First-principles data

Task: estimate the r²SCAN result for Zn3AgF8 [Cm, #8].
Answer: C44 8.1 GPa, C55 20.8 GPa, C66 14.1 GPa, C15 17.2 GPa, C25 6.5 GPa and C35 -0.9 GPa

Q: What does r²SCAN give for Al5InCa3Ba2 [P-6m2, #187]?
A: The ω_p is 2.53 eV, the root-mean-square Fermi velocity is 3.69 ×10⁵ m/s, the figure of merit ρ_0λ is 30.9 ×10⁻¹⁶ Ω m², the min. plasma freq. is 2.43 eV, the largest intraband plasma frequency is 2.58 eV and the best-axis ρλ is 29.8 ×10⁻¹⁶ Ω m².

Task: estimate the r²SCAN result for Sn2Ga3PtY3 [P-62m, #189].
Answer: N(E_F) 0.42 per eV per atom

Task: estimate the r²SCAN+SOC result for Fe4MgSc [F-43m, #216].
Answer: spin-only saturation magnetization μ₀M_s 1.18 T

Q: What does r²SCAN give for In3Ta3O12B2 [P-62m, #189]?
A: The E_hull is 117 meV per atom, the cohesive energy E_c is 6.31 eV per atom, the calculated density is 6.84 g/cc and the formation enthalpy with spin-orbit coupling is -2.426 eV per atom.

Task: estimate the r²SCAN result for Mg3Ga4 [Immm].
Answer: number of electrons in occupied 4s states per Ga atom 1.4, mean energy of the filled gallium 4s states measured from the Fermi level -5.84 eV, number of electrons in occupied 4p states per Ga atom 2.5 and mean energy of the filled gallium 4p states measured from the Fermi level -3.38 eV

Q: What does r²SCAN give for GaIn2Ca3 [P-3m1, #164]?
A: The nearest-neighbour bond length d(Ca–Ga) is 3.24 Å and the nearest-neighbour bond length d(Ca–In) is 3.25 Å.

Q: What does r²SCAN give for BiPd2Zr [P4/mmm, #123]?
A: The resistivity × MFP, worst axis is 28.3 ×10⁻¹⁶ Ω m².

Task: estimate the r²SCAN result for CoMnLaC2 [I-4m2, #119].
Answer: Im ε_inter at ħω = 0.5 eV 62, Im ε_inter at ħω = 0.75 eV 43, Im ε_inter at ħω = 1 eV 24, Im ε_inter at ħω = 1.25 eV 30, Im ε_inter at ħω = 1.5 eV 20 and Im ε_inter at ħω = 2 eV 17

Q: What does r²SCAN give for Mn12V2P7 [P-6, #174]?
A: The J_s is 0.21 T and the spin polarization P at the Fermi energy is -66 %.

Task: estimate the r²SCAN+rVV10 result for ZrY2Rb2S6 [C2/m, #12].
Answer: m*_h,b 0.58 mₑ, hole effective mass along the a axis 0.61 mₑ and m_h* (⊥ ab plane) 21 mₑ

Task: estimate the r²SCAN+rVV10 result for AgLaTeSe [P2_1/c, #14].
Answer: B_0 57 GPa

Task: estimate the r²SCAN+U result for Ni5ZrO10B2 [Pmc2_1, #26].
Answer: density-of-states mass of conduction electrons 2.9 mₑ, 300 K effective density of conduction-band states N_C 1.2e+20 cm^-3, gap to the next-higher conduction band in the same spin channel 0.00 eV, energy of the opposite-spin conduction band minimum above the CBM 0.06 eV, effective mass of holes 3.6 mₑ and density of states effective mass of holes 5.4 mₑ

Task: estimate the r²SCAN result for ordered Mg0.5Zn0.5WN2 [P-3m1, #164].
Answer: number of electrons in occupied 3d states per Zn atom 10, barycentre of the filled part of the Zn 3d band referenced to the valence band edge E_v -7.80 eV, number of electrons in occupied 5d states per W atom 4.0, barycentre of the filled part of the W 5d band referenced to the valence band edge E_v -4.76 eV, number of electrons in occupied 2p states per N atom 4.4 and barycentre of the filled part of the N 2p band referenced to the valence band edge E_v -5.47 eV

Task: estimate the r²SCAN result for Al2La3Ge2 [C2/m, #12].
Answer: ⟨V_Bader⟩(La) 24.9 Å³, ⟨V_Bader⟩(Al) 21.4 Å³ and ⟨V_Bader⟩(Ge) 34.5 Å³

Q: What does r²SCAN give for Mg4Ni2Sn5 [P2/m]?
A: The reflectivity at 450 nm is 70 %, the reflectivity at 550 nm is 71 %, the reflectivity at 633 nm is 73 % and the reflectivity at 650 nm is 74 %.

Task: estimate the r²SCAN result for CuIn5S8 [P-42m].
Answer: number of electrons in occupied 3d states per Cu atom 9.7, barycentre of the filled part of the Cu 3d band referenced to the valence band edge E_v -1.09 eV, number of electrons in occupied 5s states per In atom 1.0, barycentre of the filled part of the In 5s band referenced to the valence band edge E_v -6.95 eV, number of electrons in occupied 5p states per In atom 1.5 and number of electrons in occupied 3p states per S atom 4.7

Task: estimate the r²SCAN result for BaRh2 [Fd-3m].
Answer: mean atomic volume 20.2 Å³/atom

Task: estimate the r²SCAN result for Ga2IrHf [Cmcm, #63].
Answer: resistivity × MFP, worst axis 25.4 ×10⁻¹⁶ Ω m²

Q: What does r²SCAN give for MgPd2 [I4/mmm]?
A: The Im ε_inter at ħω = 3 eV is 9.1 and the Im ε_inter at ħω = 5 eV is 5.5.

Task: estimate the r²SCAN result for GaNbSc [P4/nmm, #129].
Answer: Nb quadrupolar coupling magnitude 24.1 MHz, highest zero-field quadrupole resonance frequency of the Nb nuclei 4.02 MHz, electric field gradient V_zz at Ga -3.50 ×10²¹ V/m², asymmetry parameter of the electric field gradient at Ga 0.00, Ga quadrupolar coupling magnitude 14.5 MHz and highest zero-field quadrupole resonance frequency of the Ga nuclei 7.24 MHz

Task: estimate the r²SCAN result for ThY2Ce3S6 [C2/m, #12].
Answer: ω_p 3.07 eV, root-mean-square Fermi velocity 3.56 ×10⁵ m/s, figure of merit ρ_0λ 20.3 ×10⁻¹⁶ Ω m², min. plasma freq. 2.94 eV, largest intraband plasma frequency 3.21 eV and best-axis ρλ 18.3 ×10⁻¹⁶ Ω m²

Task: estimate the r²SCAN result for Ga3Au2Ca2 [C2/m, #12] (remark: metallic, and in good metals electrons carry most of the heat).
Answer: bulk modulus divided by modulus of rigidity 2.29, longitudinal acoustic velocity 3.75 km/s, transverse acoustic velocity 1.97 km/s, mean sound velocity v_m 2.20 km/s, θ_D 240 K and minimum lattice thermal conductivity 0.57 W/mK

Task: estimate the r²SCAN result for Cu4PtCa2Ge3 [P-4m2, #115].
Answer: mean atomic volume 17.1 Å³/atom

Task: estimate the r²SCAN result for InZn6La2 [P-3m1, #164].
Answer: NN Zn–Zn separation 2.58 Å, nearest-neighbour bond length d(Zn–In) 2.83 Å and nearest-neighbour bond length d(La–Zn) 3.20 Å

Q: What does r²SCAN give for La2Ir12P7 [P-6]?
A: The Im ε_inter at ħω = 0.5 eV is 44, the Im ε_inter at ħω = 0.75 eV is 23, the Im ε_inter at ħω = 1 eV is 19, the Im ε_inter at ħω = 1.25 eV is 25, the Im ε_inter at ħω = 1.5 eV is 21 and the Im ε_inter at ħω = 2 eV is 19.

Q: What does r²SCAN+U give for FeS2O8 [R3, #146]?
A: The net magnetic moment μ is 0.24 μB per atom.

Task: estimate the r²SCAN result for InAg5Ca [I-4m2, #119].
Answer: reflectivity at 450 nm 61 %, reflectivity at 550 nm 74 %, reflectivity at 633 nm 81 % and reflectivity at 650 nm 82 %

Task: estimate the r²SCAN result for LaFr3F6 [C2/m, #12].
Answer: E_hull 21 meV per atom, calculated density 5.70 g/cc and formation enthalpy with spin-orbit coupling -3.459 eV per atom

Task: estimate the r²SCAN+rVV10 result for Rb3KU2Se6 [C2/m].
Answer: enthalpy of formation -1.56 eV per atom

Q: What does r²SCAN+rVV10 give for Al2MgSe2S2 [R-3m, #166]?
A: The bulk modulus divided by modulus of rigidity is 1.79, the longitudinal acoustic velocity is 4.58 km/s, the transverse acoustic velocity is 2.59 km/s, the mean sound velocity v_m is 2.88 km/s, the θ_D is 304 K and the minimum lattice thermal conductivity is 0.68 W/mK.

Q: What does r²SCAN give for Au4Mg [I4/m, #87]?
A: The resistivity × MFP, worst axis is 10.4 ×10⁻¹⁶ Ω m².